First-principles data

We ran PET-MAD-S 1.6 (machine-learned potential) on Ga3BNAs3 in Amm2 and found that its shear modulus (Hill average) is 61.59 GPa, its Young's modulus (Hill average) is 151.8 GPa, its Poisson's ratio (Hill average) is 0.232, its Vickers hardness (empirical estimate) is 9.301 GPa, its longitudinal speed of sound in a polycrystal is 5.659 km/s and its transverse speed of sound in a polycrystal is 3.343 km/s.

We ran DFT (PBEsol) on AuInSc2O6 in P-1 and found that its shear modulus (Hill average) is 70.25 GPa, its Young's modulus (Hill average) is 185.6 GPa, its highest zone-centre vibration of the computed cell is 654.2 cm⁻¹, its energy of mixing from Sc3AuO6 and In3AuO6 in the P-1 structure is 4.292 meV/atom, its Poisson's ratio (Hill average) is 0.321 and its longitudinal speed of sound in a polycrystal is 6.123 km/s.

We ran MACE-MPA-0 (machine-learned potential) on ZnMg5S3Se3 in R3 and found that its shear modulus (Hill average) is 18.59 GPa, its Young's modulus (Hill average) is 49.64 GPa, its elastic constant C11 is 78.05 GPa, its elastic constant C12 is 44.15 GPa, its elastic constant C13 is 33.40 GPa and its elastic constant C33 is 75.07 GPa.

We ran PET-OMat-S (machine-learned potential) on MoSiGe in P3_212 and found that its shear modulus (Hill average) is 110.2 GPa, its Young's modulus (Hill average) is 273.1 GPa, its elastic constant C11 is 309.8 GPa, its elastic constant C12 is 65.10 GPa, its elastic constant C13 is 128.2 GPa and its elastic constant C33 is 322.0 GPa.

We ran PET-OMat-S (machine-learned potential) on Rh2IrV3 in C2/m and found that its shear modulus (Hill average) is 99.41 GPa, its Young's modulus (Hill average) is 260.1 GPa, its Poisson's ratio (Hill average) is 0.308, its longitudinal speed of sound in a polycrystal is 5.691 km/s, its transverse speed of sound in a polycrystal is 2.997 km/s and its elastic Debye temperature is 416.2 K.

When VNbO5 in P4/nmm is calculated with PET-OMat-S+D3(BJ) (machine-learned potential), the shear modulus (Hill average) is 32.54 GPa, the Young's modulus (Hill average) is 81.98 GPa, the elastic constant C11 is 187.1 GPa, the elastic constant C12 is 73.15 GPa, the elastic constant C13 is 32.52 GPa and the elastic constant C33 is 37.50 GPa.

When MnAs4 in P-1 is calculated with SevenNet-l3i5 (machine-learned potential) (remark: doubtful), the shear modulus (Hill average) is 29.89 GPa, the Young's modulus (Hill average) is 79.89 GPa, the highest zone-centre vibration of the computed cell is 278.3 cm⁻¹, the Poisson's ratio (Hill average) is 0.337, the longitudinal speed of sound in a polycrystal is 4.487 km/s and the transverse speed of sound in a polycrystal is 2.227 km/s.

We ran DFT (PBEsol) on IrLiRb2O6 in Fm-3m and found that its shear modulus (Hill average) is 18.99 GPa, its Young's modulus (Hill average) is 50.41 GPa, its elastic constant C11 is 57.97 GPa, its elastic constant C12 is 44.11 GPa and its elastic constant C44 is 36.24 GPa.